Computed values

## Ba-doped polar orthorhombic ZrO2 (Pca2₁) with Ba on 6.25% of cation sites and charge-compensating vacancies on 3.12% of O sites, single-domain (001) epitaxial film at 0% in-plane biaxial strain, single Zr30Ba2O62 SQS, 1 ∥ long axis, 3 ∥ polarization defined relative to the fluorite phase
DFT-LDA results
remark: not checked against measurements
piezoelectric constant e33: -1.95 C/m²
piezoelectric constant e31: -1.12 C/m²
piezoelectric constant e32: -2.16 C/m²
piezoelectric constant e15: -0.20 C/m²
piezoelectric constant e24: 0.57 C/m²

## LiRuGa2 (Fm-3m), averaged over orientations, single crystal with fully diffuse surfaces
RPBE + a Boltzmann size-effect model results
remark: not checked against measurements; its bulk resistivity comes from a calculation that missed its lab check
thin-film resistivity at 295 K (5 nm thick): 29.2 μΩ cm
thin-film resistivity at 295 K (10 nm thick): 24.8 μΩ cm
thin-film resistivity at 295 K (20 nm thick): 22.6 μΩ cm
thin-film resistivity at 295 K (50 nm thick): 21.4 μΩ cm

## α-quartz SiO2 (P3221), iron substitutional on silicon, charge -2, spin 2, about C2 symmetry, nucleus: Fe with 4 O at 1.95 Å, part of the defect and with the most spin
DD-PBE0 on HSE06 geometries results
remark: transition-metal guests' couplings missed their lab check; the orbital term is left out, and may be large
isotropic ⁵⁷Fe hyperfine coupling a: -21.5 MHz
axial ⁵⁷Fe hyperfine coupling b (A∥ = a + 2b): 6.09 MHz

## substitutional S impurity at a lattice site 2.1 Å beneath the (0001) surface of Ru
BEEF-vdW on rescaled rev-vdW-DF2 geometries results
remark: the same calculation in rev-vdW-DF2 missed its lab check on pure metals
substitution energy (S taken from gaseous H2S minus H2, Ru returned to solid Ru): 1.91 eV
segregation energy (from the like site 4.2 Å deep, negative if this site is favored): -0.05 eV

## an adlayer of CH3O on Ni/Si-terminated NiSi(111), 1.16 nm² cell
rev-vdW-DF2 results
remark: not checked against measurements; may be far too high, as forms that rebuild the surface were set aside
mean formation energy per adsorbate (10.4 per nm², against CH4(g), H2O(g) and H2(g)): 0.45 eV

## one Al atom on free-standing pristine monolayer 1H-MoTe2
RPBE on r2SCAN+rVV10 geometries results
remark: not checked against measurements; a trap on the path costs more to leave
barrier to pass through the sheet from where it lands: 1.54 eV

## ZrCl4 on a free-standing WS2 monolayer, molecular adsorption, coverage 0.72 nm⁻²
HSE06-D3//r2SCAN+rVV10 results
remark: not checked against measurements
adsorption energy (negative if bound): -0.81 eV

## gaseous Rh(NMe2), name: (dimethylamido)rhodium
ωB97M-V//ωB97X-D3(BJ) results
remark: a ground state's spin is unsure
change in the cation's energy on relaxing from the neutral's geometry: -0.08 eV

## reaction CH3CH2CH* → CH3CH2C* + H* on Si-terminated ZrSi2(021) (axes c < a < b)
harmonic transition-state theory on optB88-vdW//rev-vdW-DF2 results
remark: the same calculation in rev-vdW-DF2 missed its lab check on barriers
log10 of the forward rate constant in s⁻¹ (200 °C): 5.7
log10 of the forward rate constant in s⁻¹ (300 °C): 7.0
log10 of the forward rate constant in s⁻¹ (400 °C): 7.8
log10 of the backward rate constant in s⁻¹ (300 °C, per site at unit coverages): 4.1

## amorphous multicomponent oxide with In, Ga and Zn cations in a mole ratio of 2:2:1, O atom (bonded to 2 In and 2 Zn; 2.51 Å from the defect) at interstitial H (charge -1; as a hydroxyl; nearest metals Ga at 2.4 Å, In at 2.4 Å, Zn at 2.5 Å, Zn at 2.7 Å and In at 3.1 Å)
r²SCAN results
remark: not checked against measurements; a learned potential made the glass; metals trap two of the electrons, and in HSE06 such forms are almost never as stable as charge +1; includes a lasting rearrangement of the glass; without the cell's charged background, about 0.2 eV higher per unit of positive charge; with the core hole its sign may differ
initial-state O 1s binding-energy shift (relative to its element's mean in the defect-free film): 0.07 eV
initial-state O 1s binding-energy shift (relative to the same atom without the defect): -0.22 eV

## Σ3 (111)[1-10] symmetric tilt grain boundary in bcc Ta
r²SCAN results
remark: not checked against measurements; a lower structure may exist; may depend on the cell's size
work of separation: 4.56 J/m²

## reaction AlH2* + CuI* → AlH2I* + Cu* on Cu(111)
harmonic transition-state theory on RPBE//rev-vdW-DF2 results
remark: close to its periodic image, so may depend on the cell's size; a lower minimum lies just before the saddle
log10 of the forward rate constant in s⁻¹ (200 °C, per site at unit coverages): 12.2
log10 of the forward rate constant in s⁻¹ (300 °C, per site at unit coverages): 12.2
log10 of the forward rate constant in s⁻¹ (400 °C, per site at unit coverages): 12.2